DFT results

bare Mo(110) surface, inhibitor layer of hexanethiol (bound by HexSH → C6H13S* + ½ H2), supercell area of 1.54 nm² | optB88-vdW//r²SCAN+rVV10 (remark: r2SCAN+rVV10 missed its lab check on layers' densities and losses) | differential adsorption reaction energy per molecule, 0 → 0.7 molecules/nm² (negative = exothermic): -3.00 eV
amorphous HfO2 surface with an OH density of 6.7 nm⁻², inhibitor layer of dichlorodimethylsilane (bound by SiMe2Cl2 + H* → SiC2H6Cl* + HCl), supercell area of 1.19 nm² | rev-vdW-DF2//r²SCAN+rVV10 (remark: r2SCAN+rVV10 missed its lab check on layers' densities and losses; one patch of a glass that a learned potential made) | differential adsorption reaction energy per molecule, 0 → 0.8 molecules/nm² (negative = exothermic): -0.56 eV
bare cubic TaN(100), distorted, inhibitor layer of butylphosphonic acid (bound by BuPO3H2 → PC4H10O3* + ½ H2), 1.54 nm² cell | rev-vdW-DF2//r²SCAN+rVV10 (remark: r2SCAN+rVV10 missed its lab check on layers' densities and losses; its electronic state is in doubt; r2SCAN+rVV10's magnetism here may be an artefact) | differential adsorption reaction energy per molecule, 0 → 0.6 molecules/nm² (negative = exothermic): -3.64 eV